the gas-phase reaction W(O)H4 → W(O)H3 + H / a collision-limit estimate on PBE0-D3(BJ) (remark: not checked against measurements) / upper bound on log10(k∞/s⁻¹) at 200 °C: -11.8 / upper bound on log10(k∞/s⁻¹) at 300 °C: -6.8 / upper bound on log10(k∞/s⁻¹) at 400 °C: -3.2
gas-phase reaction Cu(OH) → Cu + OH / a collision-limit estimate on ωB97M-V//PBE0-D3(BJ) (remark: not checked against measurements) / upper bound on log10(k∞/s⁻¹) at 200 °C: -19.0 / upper bound on log10(k∞/s⁻¹) at 300 °C: -12.9 / upper bound on log10(k∞/s⁻¹) at 400 °C: -8.7